cubic CoSi2 (cobalt disilicide) (#225), germanium interstitial defect by PBEsol + defect scattering theory (remark: not checked against measurements) => residual resistivity in the dilute limit 5.79 μΩ cm per at.%